Computed values

crystal; symmetry; system; functional; typical distance from Ta to the nearest Ta [Å]; typical distance from Ta to the nearest Ir [Å]; typical distance from Ir to the nearest Ir [Å]
Ir; Fm-3m; tantalum atoms randomly occupying iridium lattice sites, 12.0 defects per 100 lattice sites; PBEsol; 2.92; 2.66; 2.69